DFT results

wurtzite GaN, silver incorporated on the gallium sublattice (Ag_Ga), charge 0, spin 1, about Cs symmetry, nucleus: Ga with 4 N at 1.92 to 1.95 Å, 3.85 Å from the atom with the most spin, mean of 2 alike by r2SCAN on HSE06 geometries -> ⁶⁹Ga nuclear quadrupole coupling eQV_zz/h -8.02 MHz, site spin magnetisation (Voronoi-cell integration) 0.004 electrons
monoclinic Ga2O3, complex formed by zinc incorporated on the gallium sublattice and sulfur incorporated on the oxygen sublattice (Zn_Ga–S_O), charge 0, spin 1/2, on the Ga site with 4 O at a mean 1.84 Å and the O site with 3 Ga at a mean 1.91 Å, about Cs symmetry, nucleus: Ga with 5 O at 1.94 to 2.12 Å and 1 S at 2.32 Å, 2.32 Å from the atom with the most spin, mean of 2 alike by DD-PBE0 on HSE06 geometries (remark: this charge is never the stable one; the sign means little, as η is near 1) -> ⁶⁹Ga nuclear quadrupole coupling eQV_zz/h -9.39 MHz